* α-Fe2O3 in R-3c, gap: G0W0, wavelength: 193, period: 100, width: 30, height: 150: Meep, on r2SCAN with the gap of VASP's G0W0@r2SCAN wire grid polarizer contrast ratio at 193 nm 20.0 dB, transmission of the wire grid at 193 nm 27 %
* hexagonal AlYGe in P6_3/mmc, #194: Meep, on r2SCAN wire grid polarizer contrast ratio at 365 nm 30.5 dB, transmission of the wire grid at 365 nm 65 %